First-principles data

formula  symmetry  case  functional  remark  result
Mg2Cd5STe6  R3m  +2.4% biaxial strain in the (0001) plane  DFT-HSE06  -  ε_zz (z normal to the (0001) plane) -1.824 %
Mg2HfTiO6  R3  -  DFT-PBEsol  doubtful  electron effective mass m* 3.66 mₑ
CuMg  P4/mmm, no. 123  at the lattice parameters of MgNi  HSEsol  -  theoretical band gap 0.00 eV
HfSiC2  Pmc21  -  DFT-PBEsol  -  enthalpy of formation -0.16 eV/atom